DFT results

Calculations on monoclinic molybdenum nickel boride (MoNiB<sub>2</sub>) [P2<sub>1</sub>/m] with MACE-MPA-0 (machine-learned potential) yield a modulus of rigidity (Hill average) of 112.2 GPa, an E<sub>Hill</sub> of 300.5 GPa, a Poisson's ratio (Hill) of 0.339, an isotropic aggregate V<sub>P</sub> of 7.624 km/s, a speed of sound (shear waves, polycrystal) of 3.764 km/s and a Debye temperature from elastic constants of 599.5 K. Calculations on a (110)-oriented surface of tetragonal V<sub>3</sub>Ru<sub>2</sub> intermetallic [P4/mmm] (film thickness 8.4 Å) with r²SCAN yield a γ<sub>surf</sub> of 2.8 J/m2. With PET-OMAD-S (machine-learned potential), we obtain for orthorhombic cesium gallium phosphide (CsGaP) [Immm] an enthalpy of formation of -0.4 eV/atom. With HSE06, we obtain for a (10-10)-oriented surface of hexagonal calcium rhodium indium germanide (Ca<sub>3</sub>RhIn<sub>3</sub>Ge<sub>2</sub>) [P-62m] (film thickness 6.3 Å) a vacuum work function of 3.5 eV. Calculations on a (100)-oriented surface of tetragonal Co<sub>2</sub>NiAl intermetallic [I-4m2] (film thickness 9.1 Å) with LDA yield a density of states within about 0.2 eV of the Fermi energy of 1.166 states/eV per atom, a spin polarization around the Fermi energy of -54.60 % and a max. atomic spin moment m<sub>s</sub> of 1.641 μ_B. Calculations on the point defect Al<sub>Co</sub> (site 2 of 3) in rhombohedral Ti<sub>2</sub>Co<sub>3</sub>Sn<sub>2</sub> intermetallic [R3m] (1 out of 12) with GGA-PBEsol yield a substitutional energy of 1.9 eV. Calculations on the point defect Pb<sub>Sn</sub> in monoclinic Ba<sub>2</sub>Ir<sub>2</sub>BSn<sub>2</sub> [C2/m] (1 out of 8) with r2SCAN+rVV10 yield a density of states within about 0.4 eV of the Fermi energy of 0.393 states/eV per atom. With PET-OMAD-S (machine-learned potential), we obtain for a (110)-oriented tetragonal NbHf<sub>4</sub>C<sub>2</sub>N<sub>3</sub> surface [I4mm] (film thickness 4.5 Å) a γ<sub>surf</sub> of 1.6 J/m2.